LiBeP (P6₃mc) | ensemble Monte Carlo (on r²SCAN's valleys corrected by HSE06) | drift velocity of electrons at 100 kV/cm 1.09 10⁷ cm/s